Computed values

At the HSE06+D3 level, O1-NiO2 (P-3m1) (+2.25% shear strain between [11-20] and [1-100]) (remark: doubtful) shows a hole effective mass mh* harmonically averaged over directions of 1.830 mₑ.
At the DFT-HSE06 level, Li4HF3 (Pm-3m) (+1.5% uniaxial strain along [111]) (remark: doubtful: the differences between the cells may be largely numerical noise or rounding) shows a hole effective mass mh* harmonically averaged over directions of 2.035 mₑ.
At the r2SCAN+D3(BJ) level, C18H12 (C2/c) (at 0.5 GPa) shows a hole effective mass mh* harmonically averaged over directions of 1.769 mₑ.
According to DFT (LDA), C12H8AgN5O3 (C2) has a hole effective mass mh* harmonically averaged over directions of 3.426 mₑ.
At the DFT-PBEsol level, Pb4CdS2Se3 (R3m) shows a hole effective mass mh* harmonically averaged over directions of 0.204 mₑ.
According to HSE06+D3, C7H5As (Pc) (remark: doubtful) has a hole effective mass mh* harmonically averaged over directions of 1.966 mₑ.
According to mTASK, ordered Cd0.5Hg0.5S (Pna21) (-0.75% biaxial strain in the (001) plane) has a hole effective mass mh* harmonically averaged over directions of 0.390 mₑ.
At the rVV10 level, AuC2N3 (Cmcm) (remark: doubtful) shows a hole effective mass mh* harmonically averaged over directions of 0.908 mₑ.
At the vdW-DF-C09 level, ordered Mg0.2Cd0.8S0.2Se0.8 (R3m) shows a hole effective mass mh* harmonically averaged over directions of 0.265 mₑ.
According to LAK, hexagonal La2O3 (-2% uniaxial strain along [11-20]) (remark: doubtful) has a hole effective mass mh* harmonically averaged over directions of 1.591 mₑ.
According to DFT-r2SCAN, KMg4PAs2 (P4/mmm) has a hole effective mass mh* harmonically averaged over directions of 0.648 mₑ.
At the GLLB-SC level, SrS3 (Aea2) (+2.4% biaxial strain in the (001) plane) shows a hole effective mass mh* harmonically averaged over directions of 0.874 mₑ.
At the DFT-r2SCAN level, GaBN2 (R3m) shows a hole effective mass mh* harmonically averaged over directions of 0.562 mₑ.
At the TASK level, LiSc2NbO6 (R3) (remark: doubtful) shows a hole effective mass mh* harmonically averaged over directions of 5.684 mₑ.
At the DFT-r2SCAN level, CdI3 (C2) (+1.6% biaxial strain in the (100) plane) shows a hole effective mass mh* harmonically averaged over directions of 1.596 mₑ, a median optical transition energy of 5.337 eV, an E_strain of 0.539 meV atom⁻¹ and a half-trace of the in-plane stress tensor (compression negative) of 0.192 GPa.
At the r2SCAN+D3(BJ) level, Ag2BiSbO4 (C2) (on the lattice of K2BiSbO4) shows a hole effective mass mh* harmonically averaged over directions of 1.433 mₑ.
According to HSE06+D3, C6H4N2O (P21/c) (at 0.5 GPa) (remark: doubtful) has a hole effective mass mh* harmonically averaged over directions of 3.795 mₑ.
According to DFT (LDA), C2Cl4N3P (Cmcm) (at 1 GPa) has a hole effective mass mh* harmonically averaged over directions of 1.218 mₑ.
At the rev-vdW-DF2 level, Sn3O4 (P21/c) shows a hole effective mass mh* harmonically averaged over directions of 2.707 mₑ.
According to GLLB-SC, Ge2Bi2S5 (P-3m1) (remark: doubtful) has a hole effective mass mh* harmonically averaged over directions of 0.406 mₑ.
At the DFT-r2SCAN level, Sr2B2O5 (Immm) shows a hole effective mass mh* harmonically averaged over directions of 1.712 mₑ.
At the DFT-r2SCAN level, BaPbSn2O6 (R32) shows a hole effective mass mh* harmonically averaged over directions of 2.058 mₑ.
According to SCAN+rVV10, Cs4KCuO2Se (P4/mmm) (remark: doubtful) has a hole effective mass mh* harmonically averaged over directions of 2.098 mₑ.
At the DFT-PBEsol level, Ca4Zr3O10 (I4/mmm) shows a hole effective mass mh* harmonically averaged over directions of 1.382 mₑ.